| compound | space group | case | theory | remark | result |
|---|---|---|---|---|---|
| monoclinic FeGa$_3$Ba$_8$Se$_4$ | Cm, monoclinic | - | PBEsol | - | density of states within about 0.4 eV of the Fermi level 0.692 states/eV per atom; spin polarisation near the Fermi level -14.93 %; largest spin moment on one atom 2.436 μB; energy of mixing from Ba2GaSe and Ba2FeSe in the Cmcm structure 1.826 meV/atom |
| Sc2NbVO8 | Amm2 | - | HSE06 | - | density 3.653 g/cm³; mean distance to the nearest neighbour 1.809 Å; lattice constant a 6.545 Å; lattice constant b 5.818 Å; lattice constant c 8.638 Å; mean distance from V to its 4 nearest neighbours 1.715 Å |
| IrCo5Al6 | Cmmm | (010) surface, 12.1 Å film | vdW-DF-cx | - | density of states within about 0.2 eV of the Fermi level 0.503 states/eV per atom |
| B2 AgSc(110) surface | Pm$\bar{3}$m, cubic | 12.0 Å thick | PET-OMat-S (machine-learned potential) | - | surface energy 1.03 J/m2 |
| tetragonal Pd$_4$RhY$_5$ | P4/mmm, tetragonal | - | PBEsol | - | volume 20.5 Å³/atom |
| HfTaV2S8 | P2/m | sheet, 2 layers | LDA | - | magnetic moment 0.21 μB/atom |
| Cs2Se | - | (010) film, about 10 Å thick, with Tl for the outermost Cs | r2SCAN | - | electron affinity 2.11 eV |
| trigonal Al$_2$InPSb$_2$(11$\bar{2}$0) surface | P3m1, trigonal | 6.4 Å thick | PBEsol | - | theoretical smallest direct gap 0.222 eV |
| Pb8Se3Te5 | P2/m | - | HSE06 | - | theoretical band gap 0.86 eV |
| monoclinic Mo$_2$Y$_5$S$_{12}$ | C2/m, monoclinic | - | r2SCAN | doubtful: a missing or small moment may come from starting with too little spin, or none | density of states within about 0.4 eV of the Fermi level 0.317 states/eV per atom |
| full-Heusler HfNi2Sn | Fm-3m | - | r2SCAN+SOC | - | density of states within about 0.4 eV of the Fermi level 0.490 states/eV per atom |
| Ga3AlAs2Sb2 | Cmm2 | neutral Ga-on-Al antisite, 32-atom cell | r2SCAN | - | mean outward shift of the defect site's first shell of neighbours -0.004 Å; largest shift of a host atom 0.010 Å |